r2SCAN meta-GGA gives an O vacancy in amorphous Ga2O3 (180-atom sample no. 1, Fermi level at the conduction band minimum, against ½O2) (remark: a learned potential made the glass; not checked against measurements) a lowest formation energy plus long-range migration barrier (charge +2) of 5.39 eV. LAK on r²SCAN+rVV10 geometries gives vanadium-doped 2H-MoSe2 (P63/mmc) at a doping level of 5.0×10²⁰ atoms/cm³ (3.12% Mo-site substitution) (layered crystal in bulk form, neutral dopant superlattice, r2SCAN+rVV10 cell parameters of the undoped host, SOC excluded) (remark: not checked against measurements) an energy of the conduction valley at 0.25 of the way from K to H relative to the band edge (undoped host) of 0.172 eV, a change on doping in the energy of the conduction valley at 0.25 of the way from K to H relative to the band edge of -0.015 eV, a depth of the valence valley at K below the valence band edge (undoped host) of 0.315 eV and a change on doping in the depth of the valence valley at K below the valence band edge of -0.053 eV. scalar-relativistic PBE0 predicts that a two-atom system of uncharged Y and Te in free space (lowest-energy electronic solution found, vs. two non-interacting atoms) (remark: not checked against measurements) has an interaction energy (0.8 Å apart) of 606.7 eV, an interaction energy (0.9 Å apart) of 381.7 eV, an interaction energy (1 Å apart) of 251.1 eV, an interaction energy (1.1 Å apart) of 170.2 eV, an interaction energy (1.2 Å apart) of 116.6 eV and an interaction energy (1.3 Å apart) of 79.90 eV. r²SCAN + T-matrix and Boltzmann transport gives As on N's site in wurtzite GaN (space group P63mc) (neutral, 1e20 defects/cm³, averaged over directions) (remark: this method missed its lab check) a lattice thermal conductivity at 200 K of 184 W/(m K), a lattice thermal conductivity at 400 K of 98.6 W/(m K) and a lattice thermal conductivity at 600 K of 70.1 W/(m K). rev-vdW-DF2//r²SCAN+rVV10 gives tetrakis(dimethylamido)hafnium adsorbed on a full inhibitor layer of aniline (bound by aniline + OH* → C6H6N* + H2O; 4.5 per nm²) on non-crystalline Al2O3 with 7.2 surface OH groups per square nanometer (1.11 nm² periodic slab model) (remark: not checked against measurements; one patch of a glass that a learned potential made; the slab has a lower form) a molecular adsorption energy (negative if bound) of -0.62 eV. DFT-LDA predicts that 4-layer MoS2 with AbA CaC AbA BaB stacking (sites labeled bottom to top, uppercase for anions and lowercase for cations) (remark: not checked against measurements) has a lattice constant (fixed at the lone layer's) of 3.120 Å, an electrostatic potential step (vacuum above minus below) of 0.7 mV and an out-of-plane 2D polarization (positive upward) of 0.006 pC/m. harmonic transition-state theory on rev-vdW-DF2 gives MoOCl4(ads) → MoOCl3(ads) + Cl(ads) on Mo(110) at an O precoverage of 6.2 nm⁻² (periodic surface cell of 1.12 square nanometres) (remark: this method missed its lab check on clean surfaces' barriers; no saddle, as the path falls straight to the products; may be too fast, as any rise to the separated fragments isn't counted) a log10 of the reaction probability per collision from the gas (300 °C, if the layer doesn't block it) of 0.0. r2SCAN meta-GGA predicts that wz-GaN with Sc on 33.3% of all cation sites, added plane by plane to adjacent (0001) layers (no applied stress, Ga32Sc16N48 supercell, polarization reversed uniformly by way of the layered hexagonal phase) has a spontaneous polarization (half the charge switched along c) of 120.3 μC/cm².